First-principles data

Within PET-OMat-S (machine-learned potential), CdSe2Zn [P63mc] is found to have a volume of 26.7 Å^3/atom.